DFT results

Task: estimate the r2SCAN result for W (bcc) sigma-5 (310)[001] symmetric tilt boundary containing Ag (substituting for W 1.2 Å from the boundary plane, one solute atom per 0.79 nm²) (remark: this method missed its lab check).
Answer: segregation energy ΔE_seg from a bulk W substitutional site (negative if bound) -0.87 eV